Calculated properties

Task: estimate the r²SCAN result for the Mo4Rh5Zn (101) surface [P4/mmm, No. 123] (5.4 Å thin film).
Answer: mean distance to the nearest neighbour 2.558 Å, distance between the film's outermost nuclei 4.821 Å and shortest distance between two atoms 2.444 Å

Task: estimate the r²SCAN result for the Al2BP2As (100) surface [I-4m2, No. 119] (3.6 Å thin film).
Answer: mean distance to the nearest neighbour 2.105 Å, distance between the film's outermost nuclei 5.893 Å and shortest distance between two atoms 1.870 Å

Q: What does r2SCAN+D3(BJ) give for a two-dimensional (2D) nanosheet of Hf2Ti2Se5Te3 [Pm, No. 6] (2 ML)?
A: The mean distance to the nearest neighbour is 2.634 Å, the height between the outermost atoms is 10.10 Å and the mean spacing of the layers is 6.468 Å.

Q: What does HSE06 give for the ordered Ga0.4Al0.6P (100) surface [C2, No. 5] (17.3 Å thin film)?
A: The mean distance to the nearest neighbour is 2.344 Å, the distance between the film's outermost nuclei is 16.53 Å and the shortest distance between two atoms is 2.293 Å.

Task: estimate the HSE06 result for the Li2AgAsS4 (100) surface [I-42m, No. 121] (13.9 Å thin film).
Answer: mean distance to the nearest neighbour 2.252 Å, distance between the film's outermost nuclei 13.99 Å and shortest distance between two atoms 2.122 Å

Task: estimate the r²SCAN result for the (010) surface of Y2IrSi2 [C2/m] (4.2 Å film).
Answer: mean distance to the nearest neighbour 2.564 Å, distance between the film's outermost nuclei 2.452 Å and shortest distance between two atoms 2.349 Å

Task: estimate the PBEsol result for the CoPt8 (100) surface [I4/mmm, No. 139] (16.5 Å thin film).
Answer: mean distance to the nearest neighbour 2.669 Å, distance between the film's outermost nuclei 14.91 Å and shortest distance between two atoms 2.602 Å

Q: What does r²SCAN give for the CaZrO3 (11-20) surface [R3c, No. 161] (8.4 Å thin film)?
A: The mean distance to the nearest neighbour is 2.084 Å, the distance between the film's outermost nuclei is 7.453 Å and the shortest distance between two atoms is 1.940 Å.

Task: estimate the HSE06 result for the Cs2CuAuBr6 (100) surface [I4/mmm, No. 139] (3.8 Å thin film).
Answer: mean distance to the nearest neighbour 2.641 Å, distance between the film's outermost nuclei 3.457 Å and shortest distance between two atoms 2.232 Å

Task: estimate the r²SCAN result for the (10-10) surface of Zr6SiSb2 [P-62m] (6.5 Å film).
Answer: mean distance to the nearest neighbour 2.790 Å, distance between the film's outermost nuclei 4.530 Å and shortest distance between two atoms 2.707 Å

Q: What does HSE06 give for the (100) surface of Na2CdTiO4 [I-4] (5.1 Å film)?
A: The mean distance to the nearest neighbour is 1.936 Å, the distance between the film's outermost nuclei is 3.441 Å and the shortest distance between two atoms is 1.779 Å.

Task: estimate the PBEsol result for the Ca3FeN3 (001) surface [Cmcm, No. 63] (12.4 Å thin film).
Answer: mean distance to the nearest neighbour 2.010 Å, distance between the film's outermost nuclei 9.935 Å and shortest distance between two atoms 1.739 Å

Task: estimate the PBEsol result for the TlCrOsO6 (11-20) surface [P312, No. 149] (5.1 Å thin film).
Answer: mean distance to the nearest neighbour 1.841 Å, distance between the film's outermost nuclei 5.954 Å and shortest distance between two atoms 1.569 Å

Task: estimate the r²SCAN result for the Sr2BeP2 (100) surface [Cmc2_1, No. 36] (3.9 Å thin film).
Answer: mean distance to the nearest neighbour 2.346 Å, distance between the film's outermost nuclei 4.557 Å and shortest distance between two atoms 1.956 Å

Task: estimate the r²SCAN result for the Nb2Te (001) surface [C2/m, No. 12] (9.5 Å thin film).
Answer: mean distance to the nearest neighbour 2.771 Å, distance between the film's outermost nuclei 7.139 Å and shortest distance between two atoms 2.687 Å

Q: What does PBEsol give for a (100) thin film of FeCo2Pt (t ≈ 7 Å, outermost Fe atoms replaced with Cu)?
A: The mean distance to the nearest neighbour is 2.473 Å, the height between the outermost atoms is 5.469 Å and the distance from a replaced site to the nearest atom of the rest of the film is 2.529 Å.